Calculated properties

[r2SCAN+rVV10] polar orthorhombic (Pca21) ZrO2 with Gd on 6.25% of the cation sites and compensating vacancies on 1.56% of the O sites, (001) film at +3% biaxial strain, one quasi-random Zr30Gd2O63 cell, lowest unconstrained path found for polarization reversal in 32 formula units (remark: 4f levels left out): volume per cation site (at the transition state) = 35.95 Å³, theoretical band gap (at the transition state) = 4.09 eV